Calculated properties

compound, case, functional, remark, result
α-cristobalite SiO2(101) with 4.9 single silanols per nm², "etch step (*O)SiF3 + CH2F2(g) → *OCH2F + SiF4(g) (CH2F2 breaking the last Si-O back bond; once the site has reacted with 2 HF), 1.63 nm² cell", r²SCAN+rVV10, -, E_HOMO − E_vac of the slab before reaction -8.26 eV; slab LUMO energy vs. vacuum before the reaction step -1.62 eV; change in the slab's outward dipole per simulation cell on going from the unreacted surface to the saddle point -0.25 e Å
F/Si(100)-(2×1) with F-Si-Si-F dimers, "etch step (*Si)2(*SiF)CF + F2(g) → (*Si)2CF2 + *SiF2 (F2 breaking the C-Si dimer bond; C in place of the reacting Si atom), periodic slab with a lateral area of 1.18 nm²", r²SCAN+rVV10, "its k-points omit Γ, so the gap may be too wide", "E_HOMO − E_vac of the slab before reaction -6.77 eV; slab LUMO energy vs. vacuum before the reaction step -5.40 eV; vacuum-referenced energy of the slab's highest occupied state after reaction and desorption of any volatile product -6.80 eV; slab LUMO energy vs. vacuum after reaction, with any gas-phase product removed -5.36 eV"